With RPBE, we obtain for tungsten carbide (No. 187) (WC structure, under uniaxial tensile stress along [2-1-13]) (remark: not checked against measurements; in r2SCAN an instability sets in before the peak) an engineering strain corresponding to the ideal tensile strength of 17.5 %.
With rev-vdW-DF2, we obtain for the reaction CHCC* → CHC* + C* on Al-terminated NiAl(100) (remark: not checked against measurements) a ΔE_rxn (species adsorbed separately) of -0.13 eV.
With ωB97X-D3(BJ), we obtain for gaseous BH(tBu)2⁺ (doublet, cation of: bis(tert-butyl)borane) a r(B-H) (center to ligand) of 1.188 Å, a smallest boron–carbon internuclear separation (central atom to ligand) of 1.556 Å, a largest B–C separation between centre and ligand of 1.795 Å, a θ_C-B-C of 125 deg, a smallest carbon–boron–hydrogen angle of 106 deg and a largest carbon–boron–hydrogen bond angle of 127 deg.
With PBEsol, we obtain for polar orthorhombic (Pca21) HfO2 with Al on 12.5% of the cation sites and Mo on 6.25% of the cation sites (stress-free, one quasi-random Hf26Al4Mo2O64 cell, uniform polarization reversal through the tetragonal structure) (remark: not checked against measurements; the tetragonal structure is distorted) a switching barrier Eb of 18.3 meV per formula unit, an E_reversed − E_initial (dopants fixed in place) of -11.8 meV per formula unit and a Psp (half the switching charge along c) of 40.2 μC cm⁻².
Calculations on Rh in place of one Si atom in the top plane of the Si/Ti-terminated C54-TiSi2(131) surface (axes a < b < c) with RPBE on rescaled rev-vdW-DF2 geometries (remark: the same calculation in rev-vdW-DF2 missed its lab check on pure metals) yield a substitution energy E_sub (Rh on the Si site, elemental solid reference states) of 0.29 eV and a segregation energy relative to the equivalent site 4.6 Å below the surface (negative if this site is favored) of -0.61 eV.
With r²SCAN + Kubo-Greenwood on PBEsol geometries, we obtain for randomly placed F atoms on Ni sites in dinickel silicide (No. 62) (6.2 defects per 100 lattice sites, i.e. 9% of the Ni sublattice, static lattice, directionally averaged) (remark: many defects may have changed form on relaxing) a residual resistivity ρ0 of 121 uOhm cm and a residual electrical resistivity normalized by defect concentration of 19 μΩ cm per % of sites.
Calculations on a boron–nitrogen defect pair (B_N–N_B) in hexagonal boron nitride (at the measured lattice, charge 0, atom: N with 2 B at 1.34 to 1.47 Å and 1 N at 1.43 Å, part of the defect) with r²SCAN (remark: the vacancy's electrons may be shared out unevenly) yield a ground-state q_Bader(N) of -1.45 e and a shift in the QTAIM atomic charge of N from its value in the defect-free crystal of 0.77 e.
With LAK on r²SCAN geometries, we obtain for an O atom (bonded to 1 In and 3 Zn at 2.00 to 2.06 Å) in non-crystalline In-Zn oxide of metal composition In:Zn = 1:3 (quenched sample no. 7, free of defects) (remark: such values missed their lab check; a learned potential made the glass) a ¹⁷O NMR quadrupolar coupling parameter C_Q of 2.42 MHz.
Calculations on gaseous NiCl2(py) (name: dichloro(pyridine)nickel) with binary-encounter-Bethe (BEB) theory on G0W0 levels//ωB97X-D3(BJ) (remark: not checked against measurements) yield a total cross section for ionization by electron impact at 100 eV of 21.9 Å², a total cross section for ionization by electron impact at 200 eV of 18.1 Å², a total cross section for ionization by electron impact at 500 eV of 11.1 Å² and a total cross section for ionization by electron impact at 1000 eV of 6.86 Å².
Calculations on an In atom (bonded to 5 O; to 6 O without the defect; 2.41 Å from the defect) at an O vacancy (charge 0; the missing O was bonded to 1 In and 3 Zn; nearest metals Zn at 1.5 Å, Zn at 1.6 Å, Zn at 1.6 Å, In at 2.4 Å and Zn at 3.6 Å) in amorphous In-Ga-Zn-O (In:Ga:Zn = 1:1:4) with r²SCAN (remark: not checked against measurements; a learned potential made the glass; with the core hole its sign may differ) yield an In 1s XPS binding energy shift (initial-state approximation) referenced to the mean of all In sites in the defect-free film of -0.23 eV and a defect-induced initial-state shift in the In 1s binding energy of the same atom of 0.43 eV.
Calculations on the reaction CH3* + H* → CH4(g) (recombinative desorption) at two bonded surface atoms (In-CH3 and N-H) on otherwise clean InN(10-10) surface (slab model with a 1.61 nm² lateral cell) with HSE06-D3(BJ)//r²SCAN+rVV10 (remark: not checked against measurements) yield an energy of reaction to the separated products of 1.72 eV, a pre-desorption reaction energy (to adsorbed products) of 1.43 eV and a desorption energy of the gas-phase product of 0.29 eV.
Calculations on B trapped at a vacancy of Ta in tantalum disilicide (No. 180) (B adjacent to 4 Si) with RPBE on rescaled r²SCAN geometries (remark: not checked against measurements) yield an interstitial B–vacancy binding energy without zero-point correction (positive = attractive) of 0.60 eV and an energy released when the vacancy captures an interstitial B atom (positive if exothermic, with r²SCAN zero-point correction) of 0.60 eV.
With r²SCAN-D4/SMD//B3LYP-D4, we obtain for the aqueous-phase oxidation of GaCl2(H2O)-NH2 (a model cluster for GaN) with Br2 at the Ga-N bond (stepwise oxidation mechanism, 3 additional explicit waters, etchant concentration 1 mol/L) (remark: this method missed its lab check; a lower path may exist; rough, as its top isn't a saddle; the metal has fewer neighbors than in many solids, so may react far more easily than its film; the metal may hold too few waters; ωB97M-V's barriers on metals are below measured ones) a largest free energy barrier at 25 °C measured from the reactants or any preceding minimum of 91.0 kJ mol⁻¹ and a base-10 logarithm of the per-bond Eyring rate in s⁻¹ at 25 °C and an etchant concentration of 1 mol L⁻¹ of -3.1.
Calculations on gaseous TeCl(NHtBu) (name: (tert-butylamido)chlorotellurium) with ωB97M-V//ωB97X-D3(BJ) (remark: not checked against measurements; the ion is at best metastable) yield an adiabatic ionisation energy of 7.83 eV.
With r²SCAN, we obtain for a Zn atom (bonded to 4 O; 3.71 Å from the defect) at an O vacancy holding one H (charge +1; as H on metal; the missing O was bonded to 3 In and 1 Zn; nearest metals In at 1.8 Å, Zn at 2.0 Å, In at 2.2 Å, Ga at 3.5 Å and Zn at 3.7 Å) in amorphous In-Ga-Zn oxide (In:Ga:Zn = 2:1:2) (remark: not checked against measurements; a learned potential made the glass; includes a lasting rearrangement of the glass; without the cell's charged background, about 0.2 eV higher per unit of positive charge; with the core hole its sign may differ) a Zn 1s XPS binding energy shift (initial-state approximation) referenced to the mean of all Zn sites in the defect-free film of 0.07 eV and a defect-induced initial-state shift in the Zn 1s binding energy of the same atom of 0.02 eV.
With rev-vdW-DF2, we obtain for the surface reaction MoCl4* + Si* → MoCl3* + SiCl* on the Si-terminated Mo5Si3(110) surface (remark: this method puts whole depositions too far uphill; a bond is so stretched that an adsorbate may be little more than its pieces) a ΔE_rxn (species adsorbed separately) of -1.21 eV.
With HSE06, we obtain for a nitrogen–strontium defect pair (N_O–Sr_Hf) in monoclinic hafnium oxide (No. 14) (charge +2, spin 1/2, on the O site with 3 Hf at a mean 2.08 Å, about C1 symmetry, nucleus: O with 4 Hf at 2.09 to 2.28 Å, 2.43 Å from the atom with the most spin) a Fermi contact hyperfine coupling a_iso of ¹⁷O of -11.6 MHz, an A_dip(¹⁷O) (A∥ = A_iso + 2A_dip) of -3.34 MHz, a quadrupolar coupling constant χ of oxygen-17 of -1.01 MHz, a η_EFG of 0.29, a N↑ − N↓ in the atom's Voronoi cell of 0.018 electrons and a s contribution to the site's PAW-sphere spin magnetisation of 0.001 electrons.
Calculations on an In atom (bonded to 5 O; 2.58 Å from the defect) at an O vacancy holding one H (charge -1; as H on metal; the missing O was bonded to 3 In and 1 Ga; nearest metals Ga at 1.6 Å, In at 1.8 Å, In at 2.3 Å, In at 2.7 Å and In at 3.4 Å) in amorphous In-Ga-Zn-O (In:Ga:Zn = 3:1:1) with r²SCAN (remark: such values missed their lab check, which had only other elements; a learned potential made the glass; metals trap two of the electrons, and in HSE06 such forms are almost never as stable as charge +1) yield a quadrupole coupling constant C_Q of ¹¹⁵In of -109 MHz and a quadrupolar asymmetry of 0.08.
With r²SCAN+rVV10, we obtain for the band of the antisymmetric deformation of CH3 bonded to N (mixed with the antisymmetric deformation of CH3 bonded to C; the lower in wavenumber of 2 such; 3 modes per cell) at the reacting site after the step O-H* + Hf(NEtMe)4 → O-Hf(NEtMe)3* + HNEtMe on Si(100)-(2×1), with one OH and one H on each dimer, and every OH on the same side of the row (1.2 nm² cell) (remark: the product may have lower forms) a harmonic frequency ω seen with the IR field perpendicular to the surface plane of 1450 cm^-1 and a ν̃_harm for in-plane polarised light of 1442 cm^-1.
With PBEsol, we obtain for perovskite-phase BaZrO3 with Cd occupying 1 of the Ba sites in 8 formula units (unstressed, space group Pm) (remark: not checked against measurements) a wavenumber of the lowest-lying optic mode at the Brillouin-zone centre (40-atom cell, no LO–TO splitting) of 65 cm^-1 and a highest optical phonon frequency at q = 0 (40-atom cell, no non-analytical correction) of 780 cm^-1.
With LAK ΔSCF on r²SCAN geometries, we obtain for an In atom (neighbours O at 2.08, 2.11, 2.17, 2.28, 2.31 and 2.44 Å; nearest metal Zn at 3.14 Å) in amorphous In-Ga-Zn-O (In:Ga:Zn = 1:4:1) (quenched sample no. 7, free of defects) (remark: not checked against measurements; a learned potential made the glass) a ΔBE(In 3d) relative to the In mean in the defect-free film of 0.10 eV.
Calculations on an O atom (bonded to 3 Ga; 3.64 Å from the defect) at interstitial H (charge -1; as a hydroxyl; nearest metals Ga at 2.2 Å, Ga at 2.3 Å, In at 2.7 Å, Ga at 3.3 Å and Ga at 3.6 Å) in non-crystalline In-Ga oxide of metal composition In:Ga = 1:5 with HSE06 on r²SCAN geometries (remark: such values missed their lab check; a learned potential made the glass; the structure isn't a minimum in HSE06; it may ionize in a larger cell; metals trap two of the electrons, and in HSE06 such forms are almost never as stable as charge +1) yield a ¹⁷O NMR quadrupolar coupling parameter C_Q of 6.14 MHz.
With HSE06, we obtain for In-site Er in Al3InAs4 (P-43m) (chemically ordered alloy) an only thermodynamically stable charge state of 0.00 e.
With rev-vdW-DF2, we obtain for the band of the skeletal bend at C bonded to O and Ru (mixed with the skeletal bend at Ru bonded to C and 9 Ru; 2 modes per cell) at the reacting site after the step W(CO)6 → W(CO)5* + CO* on pristine Ru(0001) slab (computational cell 1.0 nm² in area) (remark: such values missed their lab check in r2SCAN+rVV10; the product may have lower forms) an intensity-weighted mean harmonic frequency of 410 cm^-1.
Calculations on an In atom (neighbours O at 2.09, 2.11, 2.13, 2.19 and 2.19 Å; nearest metal Zn at 3.38 Å; 2.41 Å from the defect) at an O vacancy (charge +2; the missing O was bonded to 4 In; nearest metals In at 2.2 Å, In at 2.4 Å, In at 2.6 Å, Ga at 2.7 Å and In at 2.8 Å) in amorphous In-Ga-Zn-O (In:Ga:Zn = 2:3:1) with r²SCAN ΔSCF (remark: not checked against measurements; a learned potential made the glass; without the cell's charged background, about 0.2 eV higher per unit of positive charge) yield a ΔBE(In 3d) relative to the In mean in the defect-free film of 0.47 eV.
With LAK on r²SCAN geometries, we obtain for a Ga atom (bonded to 5 O at 1.88 to 1.98 Å) in amorphous In-Ga oxide (In:Ga = 1:1) (defect-free, quenched sample 7) (remark: such values missed their lab check; a learned potential made the glass) a ⁷¹Ga QCC (C_Q) of 8.3 MHz.
Calculations on tetragonal (P42/nmc) Hf0.5Zr0.5O2 with Y on 6.25% of the cation sites and H on 3.12% of the anion sites (stress-free, one quasi-random Hf15Zr15Y2O62H2 cell) with r²SCAN+rVV10 yield an average Bader charge of Y of 2.25 e, an average Bader charge of Hf of 2.73 e, an average Bader charge of Zr of 2.69 e, an average Bader charge of O of -1.36 e and an average Bader charge of H of -0.62 e.
With HSE06-D3(BJ)//r²SCAN+rVV10, we obtain for the ligand transfer F* + BBr3 → Br* + BFBr2, which hands Br to a top La atom (originally bonded to 9 F) on LaF3(0001) (1.33 nm² cell) (remark: r2SCAN+rVV10 missed its lab check on barriers; a lower path may exist; a more strongly bound state lies off this path) a largest cumulative energy rise from any state to a later one on the reaction and desorption pathway of 1.38 eV.
With HSE06 on r²SCAN geometries, we obtain for a Ga atom (bonded to 5 O; to 4 O without the defect; 3.00 Å from the defect) at an O vacancy holding two H (charge 0; as two H on metals; the missing O was bonded to 2 Ga and 1 Zn; nearest metals Ga at 1.7 Å, Zn at 1.8 Å, Ga at 2.1 Å, Ga at 3.0 Å and Ga at 3.3 Å) in non-crystalline Ga-Zn oxide of metal composition Ga:Zn = 2:1 (remark: such values missed their lab check; a learned potential made the glass) a ⁷¹Ga QCC (C_Q) of -12.3 MHz.
Calculations on a free-standing 1.9 nm thick (10-10) film of Pt2Al3 (P-3m1) (16 atomic layers, both faces Al-terminated, 300 K, current along [1-210]) with r²SCAN (remark: not checked against measurements) yield a conductance per unit width in the ballistic limit of 9.73 G₀/nm, a ballistic conductance normalised to cross-sectional area of 0.398 ×10¹⁵ S/m², a ballistic conductance per unit area normalised by its bulk value of 0.822 and a conductivity normalised by its bulk value at the same constant τ of 0.750.
With RPBE//rev-vdW-DF2, we obtain for the reaction Al(iPr-amd)Cl2* → Al(iPr-amd)Cl* + Cl* on Al/Cu-terminated η2-CuAl(001) (axes b < c < a) (iPr-amd: N,N'-diisopropylacetamidinate) (remark: the reactant is unbound in this method, so this means little; the top lies below the separated reactants or products) a reaction barrier measured from the adsorbed reactant of -0.02 eV.
Calculations on the band of the Zn-O stretch of O bonded to two Ga and two Zn (mixed with the Zn-C stretch of CH2 bonded to C and Zn; one mode per cell) at the reacting site after the step O-H* + ZnEt2 → O-ZnEt* + C2H6 on amorphous InGaZnO4 surface carrying 6.9 × 10¹⁴ OH/cm² (computational cell 1.2 nm² in area) with r²SCAN+rVV10 (remark: not checked against measurements; one small patch, and a learned potential made the glass; noisy force constants; the product may have lower forms) yield an infrared intensity per cell for polarization perpendicular to the surface of 4.1 km/mol.